Simulation summary

Formula  Symmetry  Method  Result
orthorhombic HfSe$_{5}$  No. 63  r2SCAN+D3(BJ)  V/N 26.0 Å³/atom
cubic LaPdSi  No. 198  SCAN+rVV10  electronic density of states near the Fermi level (within about 0.4 eV) 0.504 states/eV per atom